{"compound": "ScCrC2", "space_group": "Pmmn", "system": "(001) surface", "method": "r²SCAN", "E_surf [J m-2]": 2.14}